Simulation summary

wurtzite MgTe, (101̄0) surface, 12.0 Å thick film
functional: DFT (LDA)
theoretical band gap: 2.2 eV
experimental value: bulk MgTe (β, wurtzite, P63mc): band gap = 3.49 eV (direct)

zinc-blende GaP (F-43m), (110) surface, 5.8 Å film
functional: HSE06@PBE
theoretical band gap: 1.1 eV
experimental value: GaP (F-43m): band gap = 2.3 eV (p-type)

Fe3PtPd2 (P4/mmm)
functional: DFT-PBEsol
theoretical band gap: 0.0 eV

Bi4 Sb2 Te9, nanosheet
functional: DFT-PBEsol
theoretical band gap: 0.8 eV

NbWGe2Si2 (C2/m), (100) surface, 4.1 Å film
functional: DFT-r2SCAN
theoretical band gap: 0.0 eV

ordered SnSe₀.₂₅S₁.₇₅, nanosheet
functional: DFT-HSE06
theoretical band gap: 2.3 eV

Bi1 Li3, slab cut parallel to the (0001) plane, roughly 8 Å in thickness, outermost Li sites occupied by Na
functional: HSE03
theoretical band gap: 0.4 eV

ordered Sc₀.₅In₀.₅N (R3m, #160)
functional: DFT-PBE
theoretical band gap: 1.4 eV

Mo5 Ta1 (Cmmm, #65), (010) surface, 6.7 Å thick film
functional: DFT-PBE
theoretical band gap: 0.0 eV

Nb5Se2S2 (C2/m)
functional: GFN1-xTB (tight binding)
theoretical band gap: 0.0 eV

antifluorite Li₂S, (110) surface, 10.1 Å thick film
functional: DFT-r2SCAN
remark: doubtful
theoretical band gap: 4.0 eV

C1 Hf2 N2 Ti1 (P3̄m1, #164), (101̄0) surface, 5.5 Å thick film
functional: DFT-PBE
theoretical band gap: 0.0 eV